Calculated properties

When Cs5AuO2(CO3) (space group Pmm2) is calculated with r2SCAN + SOC, the valence spin splitting is 8 meV, the valence spin splitting coefficient α is 0.18 eV Å and the conduction spin splitting is 0.00 meV.

When C3H10BaNO9P3 (space group P-1) is calculated with r2SCAN + SOC, the valence spin splitting is 0.00 meV, the valence spin splitting coefficient α is 0.00 eV Å, the conduction spin splitting is 0.00 meV and the conduction spin splitting coefficient α is 0.00 eV Å.

We ran r2SCAN + SOC on C2H7N3O3 (space group Pna21) and found that its valence spin splitting is 0.00 meV and its conduction spin splitting is 0.00 meV.

When CaMgCl4 (space group P2/m) is calculated with r2SCAN + SOC, the valence spin splitting is 0.00 meV, the valence spin splitting coefficient α is 0.00 eV Å, the conduction spin splitting is 0.00 meV and the conduction spin splitting coefficient α is 0.00 eV Å.

When Ba4OSe2S (space group Imma) is calculated with r2SCAN + SOC, the valence spin splitting is 0.00 meV, the valence spin splitting coefficient α is 0.00 eV Å, the conduction spin splitting is 0.00 meV and the conduction spin splitting coefficient α is 0.00 eV Å.

When YBiBr6 (space group C2) is calculated with r2SCAN + SOC, the valence spin splitting is 76 meV and the conduction spin splitting is 100 meV.

We ran r2SCAN + SOC on C17H15N3OS (space group P-1) and found that its valence spin splitting is 0.00 meV, its valence spin splitting coefficient α is 0.00 eV Å, its conduction spin splitting is 0.00 meV and its conduction spin splitting coefficient α is 0.00 eV Å.

When Rb2SiS3 (space group C2/m) is calculated with r2SCAN + SOC, the valence spin splitting is 0.00 meV, the valence spin splitting coefficient α is 0.00 eV Å, the conduction spin splitting is 0.00 meV and the conduction spin splitting coefficient α is 0.00 eV Å.

When GaNb3(PO4)6 (space group R3) is calculated with r2SCAN + SOC, the valence spin splitting is 8 meV, the valence spin splitting coefficient α is 0.12 eV Å, the conduction spin splitting is 0.00 meV and the conduction spin splitting coefficient α is 0.05 eV Å.

When Rb2PtHgH6 (space group P-3m1) is calculated with r2SCAN + SOC, the valence spin splitting is 0.00 meV, the valence spin splitting coefficient α is 0.00 eV Å, the conduction spin splitting is 0.00 meV and the conduction spin splitting coefficient α is 0.00 eV Å.

When RbAgThCl6 (space group P-31c) is calculated with r2SCAN + SOC, the valence spin splitting is 0.00 meV, the valence spin splitting coefficient α is 0.00 eV Å, the conduction spin splitting is 0.00 meV and the conduction spin splitting coefficient α is 0.00 eV Å.

We ran r2SCAN + SOC on CsInCl2 (space group C2/m) and found that its valence spin splitting is 0.00 meV, its valence spin splitting coefficient α is 0.00 eV Å, its conduction spin splitting is 0.00 meV and its conduction spin splitting coefficient α is 0.00 eV Å.